Within r2SCAN+rVV10, monoclinic Sr3BrCl5 (11-2) (C2/m) (remark: perhaps lowered by a distortion) is found to have a surface energy of 0.37 J m⁻².

Within hybrid DFT (HSE06), trigonal Al35Si2P35 (P3m1) is found to have a calculated Eg of 2.15 eV.

A (102)-oriented surface of tetragonal germanium (Ge) (P43212) was studied in DFT (r2SCAN) (remark: may be polar), where its surface energy equals 0.90 J m⁻². When Ge (Fd-3m) is measured, the surface energy is 1.06 J/m² ({111} implied).

Within DFT (r2SCAN), rhombohedral Ni2Cu49Ge6 (R-3) is found to have a cell volume per atom of 11.7 A^3/atom.

Within hybrid DFT (HSE06), orthorhombic LiZnAlS3 (Cmc21) is found to have a calculated Eg of 3.96 eV.

rhombohedral Ge2Se3 (R-3m) was studied in r2SCAN+rVV10, where its enthalpy of formation equals -0.20 eV/atom.

Within learned potential, on a structure that it relaxed and DFT didn't, monoclinic GaAlO3 (100) (C2/m) is found to have an E_ads(F) from an ML potential on its own relaxed geometry without DFT relaxation of 2.62 eV.

Within r2SCAN+rVV10, orthorhombic germanium disulfide is found to have an elastic shear modulus of 14 GPa and a Young's modulus of 36 GPa. In experiments on GeS2 (amorphous), the shear modulus is 6.06 GPa (glass, listed for glass transition range) and the Young's modulus is 20 GPa.

tetragonal ordered Zr3Ge0.5Si0.5 (P-4) was studied in DFT (r2SCAN), where its enthalpy of formation equals -0.60 eV/atom.

orthorhombic RuIrSn8 (010) (C222) was studied in DFT (r2SCAN), where its surface energy equals 0.67 J m⁻².

Within DFT (r2SCAN), cubic CaPaF6 (100) (Fm-3m) is found to have an ionisation energy of 4.20 eV.

trigonal NaLa2Zr3 (P-3m1) was studied in DFT (r2SCAN), where its calculated Eg equals 0.00 eV.